Calculated properties

polar orthorhombic (Pca21) ZrO2 with Mg on 6.25% of the cation sites and Nb on 12.5% of the cation sites, stress-free, one quasi-random Zr26Nb4Mg2O64 cell, uniform polarization reversal with oxygen crossing the cation planes, through Pbcm / r²SCAN+rVV10 / mean travel of the anions relative to the cations 0.713 Å / effective charge of an anion over its travel -2.01 e
an As vacancy with added S near the interface of Al2O3 on cation-terminated In0.5Ga0.5As(001), 2.0 Å into the In0.5Ga0.5As from interface 1, the upper cation-terminated (001) face of In0.5Ga0.5As against Al2O3 / HSE (remark: one site in one model) / net spin moment (charge state +1) 0.00 μB / length of the S atom's shortest bond, to In (charge state +1) 2.380 Å / intrinsic atomic orbital (IAO) charge of the S atom (charge state +1) -0.30 e
uncovered monoclinic WO₃ (001), etch step SF4(g) → F (on 1 W) + SF3 (on 1 O) (SF4 breaking its S-F bond), periodic surface cell, 1.08 nm² in area / rev-vdW-DF2//r²SCAN+rVV10 (remark: not checked against measurements) / adsorption energy before reaction (negative if bound) -0.76 eV / reaction energy (from the separated reactants to the product) -0.16 eV
180° ferroelectric domain wall parallel to (010) in the polar orthorhombic (Pca2_1) phase of HfO₂, +2% biaxial strain across the polar axis, wall with polar layers in register and the tetragonal pattern reversed (locally Pbca) / HSE06 on r²SCAN+rVV10 geometries (remark: not checked against measurements) / wall energy 33.8 mJ/m²
monolayer H-terminated Si(111) (one H per top Si atom) after adsorbing 1.7 HCl molecules per nm², periodic surface cell, 1.15 nm² in area / r²SCAN+rVV10 (remark: a rebuilt layer, which a real surface needn't reach; this method missed its lab check on level shifts) / shift of the vacuum level from the unmodified surface (against the potential deep in the slab) 0.27 eV
a parallel bilayer of CdI2-type ZnBr2 on ZrS2 in AbC AbC stacking, sites lettered from the bottom, anions in capitals, strained to a common lattice / HSE06-D3(BJ) on r²SCAN+rVV10 geometries (remark: not checked against measurements) / electrostatic potential step (vacuum above minus below) 58.3 mV
the reaction HCOOH* + I* → HCOO* + HI* on Mo(321) precovered with 5.4 I per nm², 1.11 nm² cell / r²SCAN+rVV10//rev-vdW-DF2 (remark: the same calculation in rev-vdW-DF2 missed its lab check on clean surfaces' barriers; the layer rearranges into a higher form than its reference, and a lower one may exist; the path's real top is probably higher; only an estimate, as no saddle converged) / activation barrier from the separately adsorbed reactants 0.96 eV / reverse activation barrier from the separately adsorbed products 0.36 eV
clean α-Al₂O₃(11̄02), C atom (bonded to H and 2 C) of intact adsorbed acetylacetone (enol), surface coverage 0.82 nm⁻² / r²SCAN+rVV10 (remark: at best metastable, as a reacted form is lower) / bond length C-H 1.08 Å / shortest bond length C-C 1.36 Å / longest bond length C-C 1.43 Å / height above the adsorbate-free surface's top heavy atom 2.8 Å
gaseous Ir(Me-amd)(CO)2, name: dicarbonyl(N,N'-dimethylacetamidinato)iridium / binary-encounter-Bethe (BEB) theory on G0W0 levels//ωB97X-D3(BJ) (remark: not checked against measurements) / electron-impact ionization rate coefficient (Maxwellian electrons, kT = 2 eV) 1.4e-15 m³/s / electron-impact ionization rate coefficient (Maxwellian electrons, kT = 3 eV) 8.2e-15 m³/s / electron-impact ionization rate coefficient (Maxwellian electrons, kT = 5 eV) 4.4e-14 m³/s / electron-impact ionization rate coefficient (Maxwellian electrons, kT = 10 eV) 2.1e-13 m³/s
AlN(0001) slab with a mixed top termination of 75% Al–NH₂ and 25% Al–NH₃, C atom (in CO2; bonded to 2 O, and to N of the surface) of reacted CO2 (turned into CH2NO2 (with NH2 from the slab, on Al)), surface coverage 1.00 nm⁻² / r²SCAN on r²SCAN+rVV10 geometries (remark: the slab has an unscreened polarization field; other products may be lower; less sure, as electrons probably drifted into a level that the hole pulls down) / Bader charge of C (with the core hole, counting its charge) 0.77 e / adsorbate's gain of Bader electrons with the core hole (which overstates the charge transfer) 0.98
elementary step SiFI* → SiF* + I* on the Si-terminated (210) surface of HfSi (cell with b < c < a) / rev-vdW-DF2 / Si-I distance in the transition state (breaking bond) 3.35 Å / magnitude of the transition state's imaginary frequency (rigid slab) 22 cm-1 / net Bader charge on the adsorbate in the transition state -0.86 e / zero-point correction to the forward barrier -0.02 eV
AlMe2(OiPr) adsorbed on bare β-Ga2O3(010), coverage 0.73 per nm², reacted: split into AlC4H10O (on Ga and O) and CH3 (on Ga), 1 Al-C bond opened / r²SCAN+rVV10 (remark: not checked against measurements; counts from the monomer, though the vapour can be largely dimers; the surface is metastable, as it has a lower form; other products may be lower) / reactive adsorption energy from the gas (negative if exothermic) -6.47 eV